Computed values

[HSE06 on r2SCAN geometries] amorphous InGaZnO4, In atom (neighbours O at 2.02, 2.10, 2.16, 2.17 and 2.22 Å; nearest metal Ga at 2.92 Å; 2.42 Å from the defect) at an O vacancy (charge +2; the missing O was bonded to 3 In and 1 Ga; nearest metals Ga at 2.1 Å, In at 2.3 Å, In at 2.4 Å, In at 2.5 Å and Zn at 3.1 Å) (remark: such values missed their lab check, which had only other elements; a learned potential made the glass; includes a lasting rearrangement of the glass; the sign means little, as η is near 1): C_Q(¹¹⁵In) = -191 MHz, electric field gradient asymmetry parameter = 0.96